Calculated properties

compound & space group & system & theory & mean atomic volume [Å³ per atom] \\
\hline
Ag2S3Mo3O16 & C2, #5 & - & PBEsol & 14.0 \\
V6PtMg & Pm-3, #200 & - & r2SCAN+D3(BJ) & 13.7 \\
InAl4SbAs4 & Imm2, #44 & +1.5% biaxial strain in the (001) plane & TM & 25.1 \\
AlTaPt2 & Pmm2, #25 & - & PBEsol & 15.4 \\